Computed values

[DFT-PBEsol] ZrTa2 intermetallic (space group I4/mmm, No. 139), uniaxial [001] strain of +3%, laterally clamped: mean distance to the nearest neighbour = 2.867 Å, shortest distance from Ta to its first shell of neighbours = 2.777 Å, longest distance from Ta to its first shell of neighbours = 3.366 Å
[DFT-PBE] TiZrP2Br2, 2D sheet: mean distance to the nearest neighbour = 2.520 Å, height between the outermost atoms = 3.429 Å, lattice constant a = 3.600 Å, lattice constant b = 6.334 Å, mean distance from the P site to its 3 nearest neighbours = 2.519 Å
[PBE+D3(BJ)] Ga2In2Se3Te (space group P3m1, No. 156), sheared by +1.12% between the [11-20] and [1-100] axes: mean distance to the nearest neighbour = 2.602 Å, shortest distance from Se to its first shell of neighbours = 2.534 Å, longest distance from Se to its first shell of neighbours = 2.650 Å
[DFT-PBEsol] ScSbO4 (space group I41/amd, No. 141), at the lattice parameters of ScPO4: mean distance to the nearest neighbour = 1.816 Å, mean distance from the Sb site to its 4 nearest neighbours = 1.789 Å
[DFT-PBE] MnFe2Co2 intermetallic (space group Fmmm, No. 69), -3% (001) biaxial strain, out-of-plane dimension fixed: mean distance to the nearest neighbour = 2.367 Å, shortest distance from Mn to its first shell of neighbours = 2.367 Å, longest distance from Mn to its first shell of neighbours = 2.421 Å
[DFT-r2SCAN] CaTiO3 (calcium titanium trioxide) (space group Pm-3m, No. 221), at the lattice parameters of CaZrO3: mean distance to the nearest neighbour = 2.226 Å, mean distance from the Ti site to its 6 nearest neighbours = 2.056 Å
[PBE+D3(BJ)] WMo2S6 (space group Cm), +1.5% uniaxial strain along [010], other dimensions held: mean distance to the nearest neighbour = 2.400 Å, shortest distance from W to its first shell of neighbours = 2.397 Å, longest distance from W to its first shell of neighbours = 2.413 Å
[DFT-PBEsol] gallium aluminum phosphide Ga5AlP6 (space group Pm, No. 6), +3% (001) biaxial strain, out-of-plane dimension fixed: mean distance to the nearest neighbour = 2.380 Å, shortest distance from P to its first shell of neighbours = 2.376 Å, longest distance from P to its first shell of neighbours = 2.415 Å
[DFT-PBEsol] Co2PtNi2 (space group R-3m), +1.6% biaxial strain in the (0001) plane, other dimensions held: mean distance to the nearest neighbour = 2.473 Å, shortest distance from Pt to its first shell of neighbours = 2.612 Å, longest distance from Pt to its first shell of neighbours = 2.650 Å
[DFT-PBEsol] molybdenum zirconium selenide Mo2ZrSe6, 2D sheet: mean distance to the nearest neighbour = 2.559 Å, height between the outermost atoms = 3.593 Å, lattice constant a = 3.385 Å, lattice constant b = 17.88 Å, mean distance from the Mo site to its 6 nearest neighbours = 2.571 Å
[DFT-PBE] lead niobium zirconium oxide Pb2NbZrO6 (space group P4/mmm, No. 123), -4.5% (001) biaxial strain, out-of-plane dimension fixed: mean distance to the nearest neighbour = 2.149 Å, shortest distance from O to its first shell of neighbours = 1.975 Å, longest distance from O to its first shell of neighbours = 2.114 Å
[DFT-r2SCAN] MoAl3 intermetallic (space group P4/mmm, No. 123), at the lattice parameters of CoAl3: mean distance to the nearest neighbour = 2.669 Å, mean distance from the Mo site to its 12 nearest neighbours = 2.698 Å
[DFT-PBEsol] WTaS2Se2, 2D sheet, +1% in-plane biaxial strain: mean distance to the nearest neighbour = 2.462 Å, height between the outermost atoms = 3.212 Å, shortest distance from Se to its first shell of neighbours = 2.542 Å, longest distance from Se to its first shell of neighbours = 2.593 Å
[PBE+D3(BJ)] graphane (CH) (space group P-3m1, No. 164), sheared by +4.5% between the [11-20] and [1-100] axes: mean distance to the nearest neighbour = 1.109 Å, shortest distance from C to its first shell of neighbours = 1.109 Å, longest distance from C to its first shell of neighbours = 1.109 Å
[DFT-PBE] RhCu2Al6 (space group C2/m), +2% uniaxial strain along [100], other dimensions held: mean distance to the nearest neighbour = 2.518 Å, shortest distance from Al to its first shell of neighbours = 2.500 Å, longest distance from Al to its first shell of neighbours = 3.076 Å
[DFT-PBEsol] titanium iridium oxide TiIrO4 (space group P21/c, No. 14), uniaxial [001] strain of -1.5%, laterally clamped: mean distance to the nearest neighbour = 1.933 Å, shortest distance from O to its first shell of neighbours = 1.928 Å, longest distance from O to its first shell of neighbours = 2.010 Å
[DFT-PBE] cristobalite-type boron arsenate (space group I-4, No. 82), uniaxial [110] strain of +3%, laterally clamped: mean distance to the nearest neighbour = 1.524 Å, shortest distance from O to its first shell of neighbours = 1.484 Å, longest distance from O to its first shell of neighbours = 1.485 Å
[DFT-PBE] Nb2CoNi intermetallic (space group Pmmm, No. 47), at the lattice parameters of Mo2CoNi: mean distance to the nearest neighbour = 2.624 Å, mean distance from the Nb site to its 12 nearest neighbours = 2.643 Å
[DFT-r2SCAN] tetragonal pentatantalum trisilicide, +1.6% (001) biaxial strain, out-of-plane dimension fixed: mean distance to the nearest neighbour = 2.587 Å, shortest distance from Si to its first shell of neighbours = 2.432 Å, longest distance from Si to its first shell of neighbours = 2.968 Å
[DFT-PBEsol] AlCoPtNi intermetallic (space group Pmmm, No. 47), uniaxial [001] strain of +2%, laterally clamped: mean distance to the nearest neighbour = 2.575 Å, shortest distance from Al to its first shell of neighbours = 2.575 Å, longest distance from Al to its first shell of neighbours = 2.631 Å
[DFT-PBEsol] SnSb2Te4 (space group I-4m2, No. 119), at the lattice parameters of GeSb2Te4: mean distance to the nearest neighbour = 2.975 Å, mean distance from the Sn site to its 6 nearest neighbours = 2.994 Å
[r2SCAN+D3(BJ)] ordered AlSe0.5S0.5 (space group P3m1, No. 156), +4.5% (0001) biaxial strain, out-of-plane dimension fixed: mean distance to the nearest neighbour = 2.425 Å, shortest distance from Al to its first shell of neighbours = 2.385 Å, longest distance from Al to its first shell of neighbours = 2.577 Å
[DFT-PBEsol] Sr2TiGeO6 (space group I4/m), on the lattice of Sr2TiPbO6: mean distance to the nearest neighbour = 2.164 Å, mean distance from the Ge site to its 6 nearest neighbours = 1.997 Å
[DFT-PBE] vanadium tantalum titanium carbide V2TaTiC4 (space group P2/c, No. 13), +1.5% (100) biaxial strain, out-of-plane dimension fixed: mean distance to the nearest neighbour = 2.131 Å, shortest distance from V to its first shell of neighbours = 2.104 Å, longest distance from V to its first shell of neighbours = 2.172 Å